First-principles data

Task: estimate the B2GP-PLYP-D3(BJ)//ωB97X-D3(BJ) result for the gas-phase dissociative ionization e⁻ + OsCp2 → OsCp⁺ + Cp + 2 e⁻ (remark: not checked against measurements).
Answer: thermochemical threshold energy at 0 K 13.04 eV

Task: estimate the ωB97M-V//ωB97X-D3(BJ) result for the gas-phase dissociative ionization e⁻ + Hacnac → acnac⁺ (rearranged) + H + 2 e⁻ (parent molecule: 4-methylamino-3-penten-2-one, acnac: the neutral radical of the 4-methylamino-3-penten-2-onato ligand).
Answer: thermochemical threshold energy at 0 K 10.07 eV

Task: estimate the ωB97M-V//ωB97X-D3(BJ) result for the gas-phase dissociative electron attachment e⁻ + HfCl(OMe)2 → HfCl(OMe)⁻ + OCH3 (remark: not checked against measurements).
Answer: thermochemical threshold energy at 0 K 4.23 eV

Task: estimate the ωB97M-V//ωB97X-D3(BJ) result for the gas-phase dissociative electron attachment e⁻ + Ir(Me-amd)2 → Ir(Me-amd)⁻ (rearranged) + Me-amd (Me-amd: N,N'-dimethylacetamidinato) (remark: not checked against measurements; includes a large, rough spin-orbit shift).
Answer: thermochemical threshold energy at 0 K 4.17 eV